Crystal	System	Method	Remark	Initial-state O 1s binding energy relative to the average for oxygen in the defect-free film [eV]	Initial-state oxygen 1s core-electron binding energy minus that of the same atom without the defect [eV]
a-InGaZnO (In:Ga:Zn = 1:1:2)	O atom (bonded to 2 Ga and 1 Zn; 2.79 Å from the defect) at an O vacancy (charge +2; the missing O was bonded to 2 In and 1 Ga; nearest metals In at 2.3 Å, In at 2.3 Å, Ga at 3.2 Å, Ga at 3.3 Å and Ga at 3.3 Å)	r²SCAN	not checked against measurements; a learned potential made the glass; includes a lasting rearrangement of the glass; without the cell's charged background, about 0.2 eV higher per unit of positive charge; with the core hole its sign may differ	-0.07	-0.15
a-InGaZnO (In:Ga:Zn = 1:3:6)	O atom (bonded to 2 In and 2 Zn; 3.79 Å from the defect) at an O vacancy (charge +2; the missing O was bonded to 2 Ga and 1 Zn; nearest metals Ga at 1.8 Å, Zn at 1.9 Å, Ga at 2.7 Å, In at 3.1 Å and Zn at 3.1 Å)	r²SCAN	not checked against measurements; a learned potential made the glass; without the cell's charged background, about 0.2 eV higher per unit of positive charge; with the core hole its sign may differ	-0.53	0.03
a-InGaZnO (In:Ga:Zn = 1:1:4)	O atom (bonded to 1 In, 1 Ga and 1 Zn; 2.93 Å from the defect) at interstitial H (charge -1; as a hydroxyl; nearest metals Ga at 2.5 Å, Zn at 2.6 Å, Zn at 2.6 Å, Zn at 2.9 Å and Ga at 2.9 Å)	r²SCAN	not checked against measurements; a learned potential made the glass; it may ionize in a larger cell; metals trap two of the electrons, and in HSE06 such forms are almost never as stable as charge +1; without the cell's charged background, about 0.2 eV higher per unit of positive charge; with the core hole its sign may differ	0.40	0.07
amorphous In-Ga-Zn oxide (In:Ga:Zn = 2:2:1)	O atom (bonded to 2 In and 1 Zn; to 2 In and 2 Zn without the defect; 1.80 Å from the defect) at interstitial H (charge +1; as a hydroxyl; nearest metals In at 2.7 Å, Zn at 2.9 Å, In at 3.0 Å, Zn at 3.0 Å and In at 3.0 Å)	r²SCAN	not checked against measurements; a learned potential made the glass; includes a lasting rearrangement of the glass; without the cell's charged background, about 0.2 eV higher per unit of positive charge; with the core hole its sign may differ	-0.43	-0.26
low-density a-InGaZnO4 model with ρ = 4.75 g·cm⁻³	O atom (bonded to 1 In and 2 Ga; 2.80 Å from the defect) at an O vacancy holding two H (charge 0; as two H on metals; the missing O was bonded to 1 In and 3 Zn; nearest metals Zn at 1.8 Å, In at 1.9 Å, Zn at 2.0 Å, Zn at 3.2 Å and Zn at 3.2 Å)	r²SCAN	not checked against measurements; a learned potential made the glass; includes a lasting rearrangement of the glass; with the core hole its sign may differ	0.03	-0.13
amorphous In-Zn oxide (In:Zn = 1:2)	O atom (bonded to 4 Zn; 3.45 Å from the defect) at interstitial H (charge -1; as H on metal; nearest metals Zn at 1.7 Å, Zn at 1.8 Å, In at 2.9 Å, Zn at 3.0 Å and Zn at 3.2 Å)	r²SCAN	not checked against measurements; a learned potential made the glass; usually not the lowest form at this charge; without the cell's charged background, about 0.2 eV higher per unit of positive charge; with the core hole its sign may differ	0.25	-0.12
amorphous GaZnO_x (Ga/Zn = 1/1)	O atom (bonded to 2 Ga and 2 Zn; 3.10 Å from the defect) at an O vacancy holding two H (charge +2; as one H on metal and a hydroxyl; the missing O was bonded to 2 Ga and 1 Zn; nearest metals Ga at 1.7 Å, Ga at 1.9 Å, Zn at 2.3 Å, Zn at 2.7 Å and Ga at 3.4 Å)	r²SCAN	not checked against measurements; a learned potential made the glass; without the cell's charged background, about 0.2 eV higher per unit of positive charge; with the core hole its sign may differ	0.59	0.10
amorphous InZnO_x (In/Zn = 1/5)	O atom (bonded to 4 Zn; 3.85 Å from the defect) at interstitial H (charge -1; as a hydroxyl; nearest metals Zn at 2.3 Å, Zn at 2.5 Å, Zn at 2.5 Å, Zn at 2.5 Å and In at 2.8 Å)	r²SCAN	not checked against measurements; a learned potential made the glass; it may ionize in a larger cell; metals trap two of the electrons, and in HSE06 such forms are almost never as stable as charge +1; includes a lasting rearrangement of the glass; without the cell's charged background, about 0.2 eV higher per unit of positive charge; with the core hole its sign may differ	-0.03	0.03
amorphous GaZnO_x (Ga/Zn = 2/1)	O atom (bonded to 1 Ga and 2 Zn; 3.22 Å from the defect) at an O vacancy (charge +2; the missing O was bonded to 2 Ga and 1 Zn; nearest metals Zn at 2.2 Å, Ga at 2.7 Å, Ga at 3.3 Å, Ga at 3.5 Å and Zn at 3.5 Å)	r²SCAN	not checked against measurements; a learned potential made the glass; without the cell's charged background, about 0.2 eV higher per unit of positive charge; with the core hole its sign may differ	-0.40	0.38
a-InGaZnO (In:Ga:Zn = 1:4:1)	O atom (bonded to 1 In, 2 Ga and 1 Zn; 2.37 Å from the defect) at an O vacancy (charge +2; the missing O was bonded to 1 In, 2 Ga and 1 Zn; nearest metals Ga at 1.9 Å, Zn at 2.2 Å, In at 2.3 Å, Ga at 2.4 Å and Ga at 3.5 Å)	r²SCAN	not checked against measurements; a learned potential made the glass; includes a lasting rearrangement of the glass; without the cell's charged background, about 0.2 eV higher per unit of positive charge; with the core hole its sign may differ	0.75	0.28
amorphous GaZnO_x (Ga/Zn = 1/2)	O atom (bonded to 1 Ga and 2 Zn; 3.43 Å from the defect) at interstitial H (charge -1; as a hydroxyl; nearest metals Ga at 2.4 Å, Zn at 2.4 Å, Zn at 2.5 Å, Zn at 2.6 Å and Zn at 2.7 Å)	r²SCAN	not checked against measurements; a learned potential made the glass; metals trap two of the electrons, and in HSE06 such forms are almost never as stable as charge +1; without the cell's charged background, about 0.2 eV higher per unit of positive charge; with the core hole its sign may differ	-0.46	0.16
amorphous-phase Ga2O3	O atom (of a hydroxyl; neighbours Ga at 2.05 Å (which has 6 O), Ga at 2.12 Å (5 O), Ga at 2.19 Å (5 O); H at 0.979 Å; 0.98 Å from the defect) at interstitial H (charge +1; as a hydroxyl; nearest metals Ga at 2.5 Å, Ga at 2.5 Å, Ga at 2.6 Å, Ga at 2.8 Å and Ga at 2.8 Å)	r²SCAN	not checked against measurements; a learned potential made the glass; without the cell's charged background, about 0.2 eV higher per unit of positive charge; with the core hole its sign may differ	0.80	1.14
a-InGaZnO (In:Ga:Zn = 3:1:2)	O atom (bonded to 1 In and 3 Zn; 3.57 Å from the defect) at interstitial H (charge +1; as a hydroxyl; nearest metals In at 2.4 Å, In at 2.4 Å, Ga at 2.4 Å, Zn at 2.6 Å and Zn at 3.2 Å)	r²SCAN	not checked against measurements; a learned potential made the glass; without the cell's charged background, about 0.2 eV higher per unit of positive charge; with the core hole its sign may differ	-0.39	0.13
amorphous In-Ga-Zn oxide (In:Ga:Zn = 5:1:6)	O atom (bonded to 2 In and 2 Zn; 3.33 Å from the defect) (the higher in shift of 2 such) at an O vacancy (charge +2; the missing O was bonded to 2 In and 2 Zn; nearest metals In at 2.2 Å, Zn at 2.5 Å, Zn at 2.5 Å, Zn at 2.9 Å and Zn at 3.2 Å)	r²SCAN	not checked against measurements; a learned potential made the glass; includes a lasting rearrangement of the glass; without the cell's charged background, about 0.2 eV higher per unit of positive charge; with the core hole its sign may differ	0.21	0.13
amorphous In-Ga-Zn oxide (In:Ga:Zn = 2:3:1)	O atom (bonded to 2 Ga and 1 Zn; 2.60 Å from the defect) at interstitial H (charge -1; as H on metal; nearest metals Ga at 1.6 Å, Ga at 2.3 Å, Ga at 2.5 Å, Ga at 2.7 Å and Ga at 3.0 Å)	r²SCAN	not checked against measurements; a learned potential made the glass; usually not the lowest form at this charge; without the cell's charged background, about 0.2 eV higher per unit of positive charge; with the core hole its sign may differ	-0.01	-0.02
amorphous In-Zn oxide (In:Zn = 1:1)	O atom (bonded to 2 In and 2 Zn; 3.27 Å from the defect) (the lower in shift of 2 such) at an O vacancy with one H 4.2 Å away (charge +1; as H on metal; the missing O was bonded to 3 In and 1 Zn; the metals nearest to the vacant site are In at 2.0 Å, In at 2.3 Å, In at 2.5 Å, Zn at 2.6 Å and Zn at 2.6 Å)	r²SCAN	not checked against measurements; a learned potential made the glass; without the cell's charged background, about 0.2 eV higher per unit of positive charge; with the core hole its sign may differ	-0.14	-0.07
amorphous GaZnO_x (Ga/Zn = 1/5)	O atom (bonded to 2 Ga and 1 Zn; to 2 Ga and 2 Zn without the defect; 2.92 Å from the defect) at an O vacancy holding one H (charge +1; as H on metal; the missing O was bonded to 2 Ga and 1 Zn; nearest metals Ga at 1.7 Å, Zn at 2.0 Å, Ga at 2.9 Å, Zn at 3.1 Å and Ga at 3.4 Å)	r²SCAN	not checked against measurements; a learned potential made the glass; without the cell's charged background, about 0.2 eV higher per unit of positive charge; with the core hole its sign may differ	0.55	0.09
a-InGaZnO (In:Ga:Zn = 1:2:1)	O atom (bonded to 2 In, 1 Ga and 1 Zn; to 2 In and 1 Zn without the defect; 3.88 Å from the defect) at an O vacancy holding two H (charge +2; as one H on metal and a hydroxyl; the missing O was bonded to 1 In, 1 Ga and 1 Zn; nearest metals Zn at 1.9 Å, Ga at 2.1 Å, In at 2.9 Å, Ga at 3.3 Å and Ga at 3.3 Å)	r²SCAN	not checked against measurements; a learned potential made the glass; without the cell's charged background, about 0.2 eV higher per unit of positive charge; with the core hole its sign may differ	0.40	1.25
amorphous In-Ga oxide (In:Ga = 3:1)	O atom (bonded to 4 In; 3.97 Å from the defect) at interstitial H (charge +1; as a hydroxyl; nearest metals Ga at 2.5 Å, In at 2.5 Å, Ga at 2.7 Å, In at 2.7 Å and Ga at 3.0 Å)	r²SCAN	not checked against measurements; a learned potential made the glass; includes a lasting rearrangement of the glass; without the cell's charged background, about 0.2 eV higher per unit of positive charge; with the core hole its sign may differ	-0.28	0.04
a-InGaZnO (In:Ga:Zn = 3:1:1)	O atom (bonded to 1 In and 2 Ga; 3.69 Å from the defect) at interstitial H (charge +1; as a hydroxyl; nearest metals In at 2.4 Å, Zn at 2.6 Å, In at 2.6 Å, In at 2.9 Å and Ga at 3.0 Å)	r²SCAN	not checked against measurements; a learned potential made the glass; without the cell's charged background, about 0.2 eV higher per unit of positive charge; with the core hole its sign may differ	-0.33	0.02
amorphous In-Zn oxide (In:Zn = 5:1)	O atom (bonded to 3 In and 1 Zn; 2.25 Å from the defect) at interstitial H (charge -1; as H on metal; nearest metals In at 1.7 Å, In at 2.5 Å, In at 3.1 Å, In at 3.3 Å and In at 3.4 Å)	r²SCAN	not checked against measurements; a learned potential made the glass; usually not the lowest form at this charge; includes a lasting rearrangement of the glass; without the cell's charged background, about 0.2 eV higher per unit of positive charge; with the core hole its sign may differ	-0.26	-0.10
a-InGaZnO (In:Ga:Zn = 4:2:3)	O atom (bonded to 4 In; 2.92 Å from the defect) at an O vacancy (charge 0; the missing O was bonded to 2 In and 1 Zn; nearest metals In at 1.8 Å, Zn at 2.0 Å, In at 2.1 Å, In at 3.5 Å and Ga at 3.5 Å)	r²SCAN	not checked against measurements; a learned potential made the glass; with the core hole its sign may differ	0.41	-0.03
amorphous InGaO_x (In/Ga = 1/2)	O atom (bonded to 1 In and 2 Ga; 2.75 Å from the defect) at interstitial H (charge +1; as a hydroxyl; nearest metals Ga at 2.4 Å, In at 2.6 Å, In at 2.7 Å, In at 3.0 Å and Ga at 3.1 Å)	r²SCAN	not checked against measurements; a learned potential made the glass; without the cell's charged background, about 0.2 eV higher per unit of positive charge; with the core hole its sign may differ	0.77	0.18
a-InGaZnO (In:Ga:Zn = 10:1:1)	O atom (bonded to 3 In; 3.72 Å from the defect) at an O vacancy holding one H (charge -1; as H on metal; the missing O was bonded to 4 In; nearest metals In at 2.0 Å, In at 2.0 Å, In at 2.5 Å, In at 2.5 Å and Zn at 3.4 Å)	r²SCAN	not checked against measurements; a learned potential made the glass; it may ionize in a larger cell; metals trap two of the electrons, and in HSE06 such forms are almost never as stable as charge +1; without the cell's charged background, about 0.2 eV higher per unit of positive charge; with the core hole its sign may differ	-0.39	-0.39